Ti(OiPr)4 adsorbed on fluorinated rutile TiO2(110), with 5.2 terminal F and 5.2 bridging F per nm², adsorbed as the whole molecule, 0.65 per square nanometre; ωB97M-V//r²SCAN+rVV10 (remark: not checked against measurements; partly dissociated, with a bond stretched by over 18%; depends on the slab's thickness; the surface is metastable, as it has a lower form; at best metastable, as a reacted form is lower in r2SCAN+rVV10); adsorbate binding energy Eb (more negative = stronger binding) -0.96 eV
wurtzite aluminium nitride (space group P6₃mc), S_N-V_N, charge +1, spin 1/2, about C1 symmetry, nucleus: N with 4 Al at 1.87 to 1.89 Å, 3.27 Å from the atom with the most spin, mean of 2 alike; r²SCAN on HSE06 geometries; ¹⁴N quadrupole coupling constant e²qQ/h -0.17 MHz; net unpaired spin inside the atomic Voronoi polyhedron 0.047 electrons
the gas-phase ion-pair formation e⁻ + MgCl(OtBu) → Mg(OtBu)⁺ (rearranged) + Cl⁻ + e⁻; CCSD(T)//ωB97X-D3(BJ) (remark: not checked against measurements); thermochemical onset at 0 K 8.35 eV
OH-terminated m-HfO₂(-111) (terminal OH: 2.3 nm⁻², bridging OH: 2.3 nm⁻²), C atom (in C4H12GaN2; bonded to 3 H and N; one of 4 alike) of the adsorbed product of the step O-H* + Ga(NMe2)3 → O-Ga(NMe2)2* + HNMe2, at a coverage of 0.76/nm²; HSE06 ΔSCF on r²SCAN+rVV10 geometries (remark: its lab check passed, but had no case like this; the product may have lower forms); C 1s BE (vs. E_vac of the adsorbate-free surface, one-point calibration to experiment) 290.54 eV
6-atom Sn nucleus on a Rh(111) substrate, unreacted with the surface; DFT-PBEsol (remark: the same calculation in r2SCAN+rVV10 missed its lab check; a larger cell may hold a lower, longer shape); E(heaped or upright) − E(flat-lying) 1.79 eV
luzonite Ga3AlAs4 (space group P-43m), H on As's site, an ordered alloy; r²SCAN with HSE06 band edges (remark: a further charge may be stable); highest stable charge state 2 e; lower end of the stable charge-state range -2 e
adsorbate-free Ru(0001), band of the antisymmetric N-C stretch of CH bonded to two C and N (mixed with the rock of CH3 bonded to C; one mode per cell) at the reacting site after the step SiH3(NiPr2) → SiH3* + NiPr2*, cell area 1.0 nm²; r²SCAN+rVV10 (remark: the product may have lower forms); bond length averaged over the stretching bonds 1.469 Å; axial component of the bond's Cartesian interatomic force constant 14.3 eV/Å²; relative contribution of the named vibration to the band 42 %
short-circuited Cr(110)/Hf₀.₅Zr₀.₅O₂(001)/Cr(110) capacitor with a polar Pca2_1 film, 8 cation monolayers, no alloy disorder, single-domain state, abrupt contacts to bcc Cr strained onto the film, P defined relative to centrosymmetric cubic fluorite; PBEsol with a finer k-mesh on r²SCAN+rVV10 geometries (remark: the same calculation in r2SCAN+rVV10 missed its lab check; the electrode is strained by up to 5.4%; includes any change in the interface's bonding); n-type Schottky barrier for P away from the electrode relative to P toward it -0.29 eV
amorphous SiO2 of ordinary density, built by bond switching, reaction Si-O + HCl → Si-Cl + H-O of one molecule with one Si-O bond, at one 1.61 Å bond picked as typical, with the attacked Si bonded to 4 O, and the leaving O to 2 Si at an angle of 146° to the bond, at the transition state; r²SCAN+rVV10 (remark: the glass is a bond-switching model; the attacked bond doesn't fully break); net charge on the attacked Si by Bader partitioning 3.21 e; Bader effective charge of the departing O atom -1.54 e; QTAIM charge of the molecule's Cl atom -0.68 e; Bader charge on the transferred H atom 0.62 e
zinc-blende indium monophosphide, Si_In-V_In, charge -1, C1 symmetry, local vibrational mode: the 7th highest of 7, in a phonon gap; DFT-r2SCAN (remark: its lab check passed, but had no case like this; a nearby empty level may soften the modes too much); harmonic wavenumber ν̃ 206 1/cm; harmonic frequency with the defect's ²⁸Si replaced by ³⁰Si 204 1/cm
N vacancy decorated with 2 F atoms in the interfacial region of Al₂SiO₅ on GaN(0001), depth 1.5 Å in the GaN, Ga-polar (0001) face against Al₂SiO₅, interface 1; DFT-HSE06 (remark: one site in one model; the defect moves or rebonds away from this site; not checked against measurements); Eb relative to 2 free F atoms (positive if bound), at fixed charge q = +1 8.63 eV
the reaction H2* → 2 H* on Mo(321) precovered with 2.4 acac per nm², 1.67 nm² cell, acac: acetylacetonate; rev-vdW-DF2 (remark: this method missed its lab check on clean surfaces' barriers); Ea,rev (from separately adsorbed products) 1.19 eV; saddle-point energy with respect to the gaseous reactant -0.33 eV